Calculations on Sc on Al's site next to interstitial N in wurtzite AlN (P63mc) (charge 0, spin 1/2, about Cs symmetry) with r2SCAN on HSE06 geometries yield a total net spin on aluminum atoms of 0.08 electrons, a total net spin on nitrogen atoms of 0.93 electrons and a total net spin on scandium atoms of -0.01 electrons. With rev-vdW-DF2, we obtain for the band of the antisymmetric Hf-O stretch of OH bonded to two Hf (one mode per cell) at the reacting site after the step O-H* + HfI4 → O-HfI3* + HI on hydroxylated m-HfO₂(-111) (2.3 terminal OH and 2.3 μ-OH per nm²) (1.3 nm² supercell) (remark: not checked against measurements; the product may have lower forms; less sure, as it couples to atoms that were held) an absolute IR intensity A per cell (E-field perpendicular to the surface) of 1.2 km/mol. With ωB97M-V//r2SCAN+rVV10, we obtain for the reaction O-H* + O-V(NMe2)3* → (O)2V(NMe2)2* + HNMe2 (later ligand exchange; following O-H* + V(NMe2)4 → O-V(NMe2)3* + HNMe2; the grafted V is bonded to one O of the surface) on OH-covered a-SiO₂ with 4.1 OH nm⁻² (surface cell area 1.45 nm²) (remark: not checked against measurements; one patch of a glass that a learned potential made) an energy of reaction to the separated products of 0.65 eV, a ΔE_rxn (separated products, best site found) of 0.44 eV, a reaction energy to the adsorbed products, before desorption of -0.05 eV and an energy needed to release the adsorbed product into the gas phase of 0.70 eV. Calculations on an O vacancy near the interface of amorphous HfO2 on amorphous SiO2 (0.6 Å into the amorphous HfO2 from interface 2, total charge +2, reaction: H in the O vacancy + H on a nearby anion → the vacancy + H2) with HSE06 + transition-state theory with a kT/h prefactor (remark: one path at one site in one model; may include a change elsewhere in the stack; the reactants have a lower arrangement; not checked against measurements) yield a log10(k_forward [s⁻¹]), ZPE included, at 125 °C of -2.8 and a log10(k_forward [s⁻¹]), ZPE included, at 400 °C of 3.9. With DFT-r2SCAN, we obtain for a free-standing 1.34 nm thick (0001) film of rhenium (P6₃/mmc) (6-atomic-layer-thick film) a separation of atomic planes 1 and 2 from the top after relaxation of 2.080 Å, a separation of atomic planes 2 and 3 from the top after relaxation of 2.331 Å and a separation of atomic planes 3 and 4 from the top after relaxation of 2.142 Å. With LAK on r2SCAN geometries, we obtain for an O atom (bonded to 3 Ga; 3.09 Å from the defect) at an O vacancy (charge 0; the missing O was bonded to 3 Ga; nearest metals Ga at 1.6 Å, Ga at 1.6 Å, Ga at 2.7 Å, Ga at 3.1 Å and Ga at 3.6 Å) in a-Ga₂O₃ (remark: such values missed their lab check; a learned potential made the glass) a ¹⁷O NMR quadrupolar coupling parameter C_Q of 4.71 MHz. Calculations on vacancy-mediated migration of Na in CNTi₂ (I4₁/amd) (ordered-alloy cell, substitutional defect at Ti as a complex with a Ti monovacancy) with RPBE on r2SCAN geometries (remark: the same calculation in r2SCAN missed its lab check) yield an extrinsic diffusion activation energy (fixed vacancy concentration) of 3.96 eV. With DFT-PBEsol, we obtain for the band of the symmetric N-H stretch of weakly hydrogen-bonded NH2 bonded to Si (3 modes per cell) at the reacting site before the step N-H* + Si(nPr)(OMe)3 → N-Si(nPr)(OMe)2* + MeOH on (0001) face of beta-Si₃N₄ carrying 6.0 NH₂ sites and 6.0 NH sites per nm² (1.5 nm² supercell) (remark: such values missed their lab check in r2SCAN+rVV10) a mean harmonic wavenumber weighted by IR intensity of 3366 cm-1. With TASK, we obtain for a V_N–F complex near the Si₃N₄/polar GaN interface (Ga-face (0001) GaN/a-Si₃N₄ interface 1, 1.2 Å into the Si₃N₄) (remark: one site in one model; the same calculation in HSE06 missed its lab check) a +2/0 trap level above the GaN valence band edge of 1.98 eV. With HISS, we obtain for the hydrogen interstitial (H_i) in the vicinity of the monolayer MoS₂/a-HfO₂ interface (depth of 0.5 Å in amorphous HfO₂ from interface 2, 1 O neighbor(s) in charge state +1, 1 Hf neighbor(s) in charge state -1) (remark: one site in one model; shallow levels aren't counted) a stable charge state q for all Fermi levels in the gap of the MoS₂ monolayer of 1 e. With ωB97M-V/SMD//B3LYP-D4, we obtain for the aqueous cleavage of the Si-O bond of Si(OH)2F-OSi(OH)3 (a cluster model of SiO2) by H3PO4 (3 further explicit waters, etchant at 1 mol/L, associative path) (remark: this method missed its lab check) a product complex (PC) electronic energy relative to infinitely separated reactants of -41.8 kJ mol⁻¹. With DFT-r2SCAN, we obtain for C_Ge–Bi_Ge in diamond-cubic germanium (at the measured lattice, charge 0, C3v symmetry, atom: the defect's C, with 3 Ge and 1 Bi as neighbours) (remark: the cell may be too small) a highest single-atom vibrational wavenumber with all other atoms frozen of 536 cm-1, a ν̃_E (intermediate-stiffness axis, all other atoms fixed) of 535 cm-1 and a lowest principal Einstein frequency of the atom with the rest of the lattice held fixed of 297 cm-1.